Simulation summary

At the DFT-LDA level, a neutral oxygen vacancy (V_O) (next to 2 Al) in Ca2AlO4 in I4/mmm (35-atom cell) shows a D(E) averaged from about 0.4 eV below to about 0.4 eV above E_F of 0.575 states/eV per atom.
At the OFR2 level, Co2PtPdSi2 in P-4m2 shows a D(E) averaged from about 0.4 eV below to about 0.4 eV above E_F of 0.618 states/eV per atom.
At the DFT (PBEsol) level, a sulfur substitutional on chlorine (S_Cl) (site 2 of 3) in La4InCl5 in P-1 (1 in 20) shows a D(E) averaged from about 0.4 eV below to about 0.4 eV above E_F of 0.532 states/eV per atom.
According to OFR2, Zr3Ti4As4 in Immm has a D(E) averaged from about 0.4 eV below to about 0.4 eV above E_F of 0.661 states/eV per atom.
At the r2SCAN meta-GGA level, Hf6SiBi2 in P31m shows a D(E) averaged from about 0.4 eV below to about 0.4 eV above E_F of 0.525 states/eV per atom.
At the r2SCAN meta-GGA level, NbWMo2Te8 in P-6m2 shows a D(E) averaged from about 0.4 eV below to about 0.4 eV above E_F of 0.300 states/eV per atom.
According to r2SCAN meta-GGA, a lead substitutional on indium (Pb_In) (site 3 of 3) in Au2In3Sb in P-4m2 (16.7% Pb) has a D(E) averaged from about 0.4 eV below to about 0.4 eV above E_F of 0.352 states/eV per atom.
At the r2SCAN meta-GGA level, a neutral yttrium vacancy (V_Y) in Y2CoNiB2N2 in P-4m2 (32-atom cell) shows a D(E) averaged from about 0.4 eV below to about 0.4 eV above E_F of 0.211 states/eV per atom.
According to r2SCAN meta-GGA, an aluminum substitutional on tin (Al_Sn) (site 1 of 2) in SnGe4 in Cm (1 in 6) has a D(E) averaged from about 0.4 eV below to about 0.4 eV above E_F of 0.136 states/eV per atom.
At the optPBE-vdW level, Cr2GaC MAX phase in P63/mmc shows a D(E) averaged from about 0.4 eV below to about 0.4 eV above E_F of 0.924 states/eV per atom.
According to r2SCAN meta-GGA, a lead substitutional on zirconium (Pb_Zr) in Zr2Ti3CrN6 in P-1 (1 in 4) has a D(E) averaged from about 0.4 eV below to about 0.4 eV above E_F of 0.355 states/eV per atom, a spin polarization near the Fermi level of -14.27 %, a total spin moment per cell of 3.974 Bohr magnetons and a largest local spin magnetic moment μ_spin of 2.414 Bohr magnetons.
At the HSE06 hybrid DFT level, a lanthanum substitutional on barium (La_Ba) in Ba3Pt4Sn4 in I-42m (1 in 9) shows a D(E) averaged from about 0.4 eV below to about 0.4 eV above E_F of 0.520 states/eV per atom.